DFT results

Task: estimate the SevenNet-0 (machine-learned potential) result for tetragonal Ni<sub>12</sub>InSi<sub>3</sub> (space group #123).
Answer: softest optical mode frequency at q = 0 (negative if unstable) 60.98 1/cm

Q: What does PBEsol give for AuBSe2 (space group I-42d)?
A: The softest optical mode frequency at q = 0 (negative if unstable) is -26.58 1/cm.

Task: estimate the SevenNet-l3i5 (machine-learned potential) result for rhombohedral La<sub>2</sub>ScTe (space group #166).
Answer: softest optical mode frequency at q = 0 (negative if unstable) 67.13 1/cm

Task: estimate the SevenNet-0 (machine-learned potential) result for rhombohedral Zn<sub>7</sub>S<sub>3</sub>SeTe<sub>3</sub> (space group #160).
Answer: softest optical mode frequency at q = 0 (negative if unstable) -109.5 1/cm

Task: estimate the PET-OMat-S (machine-learned potential) result for orthorhombic Hf<sub>4</sub>Ru<sub>3</sub>Co (space group #47).
Answer: softest optical mode frequency at q = 0 (negative if unstable) 73.59 1/cm

Task: estimate the PET-OMat-S (machine-learned potential) result for tetragonal Ti<sub>3</sub>Ru<sub>2</sub>Al (space group #123).
Answer: softest optical mode frequency at q = 0 (negative if unstable) 116.4 1/cm

Q: What does MACE-MPA-0 (machine-learned potential) give for trigonal Fe<sub>7</sub>Ni<sub>2</sub> (space group #162)?
A: The softest optical mode frequency at q = 0 (negative if unstable) is 91.83 1/cm.

Q: What does r2SCAN give for trigonal MnSnCl<sub>6</sub> (space group #149) (remark: not the ground state)?
A: The softest optical mode frequency at q = 0 (negative if unstable) is 82.31 1/cm.

Task: estimate the HSE06 result for La3Sn4Ge2 (space group C2/m).
Answer: softest optical mode frequency at q = 0 (negative if unstable) 53.27 1/cm

Q: What does r2SCAN give for cubic TiAl<sub>3</sub> (under uniaxial strain of -1% in the [110] direction)?
A: The softest optical mode frequency at q = 0 (negative if unstable) is 272.0 1/cm.

Task: estimate the PBEsol result for Rb4KI5 (space group Immm).
Answer: softest optical mode frequency at q = 0 (negative if unstable) 22.70 1/cm

Q: What does PET-OMat-S (machine-learned potential) give for tetragonal Ca<sub>2</sub>CuAgNiO<sub>2</sub>S<sub>2</sub> (space group #119)?
A: The softest optical mode frequency at q = 0 (negative if unstable) is -61.02 1/cm.

Task: estimate the PBEsol result for monoclinic KH<sub>2</sub>PO<sub>3</sub>S (space group #8) (+2% isotropic strain within the (001) plane).
Answer: softest optical mode frequency at q = 0 (negative if unstable) 72.83 1/cm, average electronic part of the relative permittivity 2.752 and long-wavelength index of refraction (isotropic average) 1.659

Task: estimate the PBEsol result for monoclinic Ti<sub>2</sub>VMoC<sub>4</sub> (space group #12).
Answer: softest optical mode frequency at q = 0 (negative if unstable) 182.7 1/cm

Q: What does SevenNet-l3i5 (machine-learned potential) give for rhombohedral ordered Cs<sub>0.75</sub>K<sub>0.25</sub>F (space group #160)?
A: The softest optical mode frequency at q = 0 (negative if unstable) is 43.95 1/cm.

Q: What does PET-OMAD-S (machine-learned potential) give for tetragonal Mg<sub>4</sub>Ag<sub>3</sub> (space group #139)?
A: The softest optical mode frequency at q = 0 (negative if unstable) is 67.85 1/cm.

Q: What does r2SCAN give for alpha-Y<sub>2</sub>Si<sub>2</sub>O<sub>7</sub> (under uniaxial strain of -0.5% in the [001] direction)?
A: The softest optical mode frequency at q = 0 (negative if unstable) is 54.95 1/cm, the average electronic part of the relative permittivity is 3.288 and the long-wavelength index of refraction (isotropic average) is 1.813.
When unstrained Y2Si2O7 (phase not stated) is measured, the refractive index is 1.744 (at 589 nm, greatest principal value).

Task: estimate the MACE-MPA-0 (machine-learned potential) result for trigonal Cu<sub>7</sub>Ag<sub>2</sub> (space group #162).
Answer: softest optical mode frequency at q = 0 (negative if unstable) 71.59 1/cm

Task: estimate the PBEsol result for CsNaMnH6 (space group F-43m).
Answer: softest optical mode frequency at q = 0 (negative if unstable) -346.8 1/cm

Q: What does PET-OMAD-S (machine-learned potential) give for monoclinic Y<sub>3</sub>Pd<sub>2</sub>Mg<sub>4</sub> (space group #12)?
A: The softest optical mode frequency at q = 0 (negative if unstable) is 64.44 1/cm.

Q: What does SevenNet-l3i5 (machine-learned potential) give for CaNb2O6 (space group P4/mmm)?
A: The softest optical mode frequency at q = 0 (negative if unstable) is -167.9 1/cm.

Q: What does MACE-MPA-0 (machine-learned potential) give for a two-dimensional (2D) nanosheet of AlSe (under an in-plane biaxial strain of -2%)?
A: The softest optical mode frequency at q = 0 (negative if unstable) is 61.68 1/cm.

Task: estimate the PBEsol result for Pb2GeO4 (space group I4/mmm).
Answer: softest optical mode frequency at q = 0 (negative if unstable) -68.77 1/cm, average electronic part of the relative permittivity 7.134, threshold energy for strong absorption (10 per micrometer) 2.712 eV, optical reflectance for 589 nm light 26.06 %, index of refraction at 589 nm 3.086 and extinction coefficient κ (λ = 589 nm) 0.001

Task: estimate the PBEsol result for hexagonal ordered Sn<sub>0.5</sub>Ge<sub>0.5</sub> (space group #186).
Answer: softest optical mode frequency at q = 0 (negative if unstable) 29.18 1/cm

Q: What does SevenNet-l3i5 (machine-learned potential) give for trigonal Ba<sub>2</sub>ZnO<sub>3</sub> (space group #164)?
A: The softest optical mode frequency at q = 0 (negative if unstable) is -89.69 1/cm.

Q: What does PET-OMat-S (machine-learned potential) give for cubic VCu<sub>3</sub> (space group #221)?
A: The softest optical mode frequency at q = 0 (negative if unstable) is 111.8 1/cm.

Task: estimate the MACE-MPA-0 (machine-learned potential) result for orthorhombic Co<sub>5</sub>Pt<sub>4</sub>Ni (space group #47).
Answer: softest optical mode frequency at q = 0 (negative if unstable) 49.17 1/cm

Q: What does MACE-MPA-0 (machine-learned potential) give for LiTiPt2 (space group P4/mmm)?
A: The softest optical mode frequency at q = 0 (negative if unstable) is 91.87 1/cm.

Q: What does r²SCAN+D3(BJ) give for triclinic C<sub>31</sub>H<sub>16</sub>Br<sub>2</sub>N<sub>9</sub> (space group #2)?
A: The softest optical mode frequency at q = 0 (negative if unstable) is 20.89 1/cm.

Q: What does PET-OMat-S (machine-learned potential) give for orthorhombic Zr<sub>2</sub>BAs (space group #63)?
A: The softest optical mode frequency at q = 0 (negative if unstable) is 42.63 1/cm.

Task: estimate the HSE12s result for trigonal MnNiSe<sub>2</sub>O<sub>8</sub> (space group #164) (remark: not the ground state).
Answer: softest optical mode frequency at q = 0 (negative if unstable) 57.53 1/cm

Task: estimate the PBEsol result for orthorhombic Hf<sub>2</sub>ZrN (space group #65).
Answer: softest optical mode frequency at q = 0 (negative if unstable) 119.6 1/cm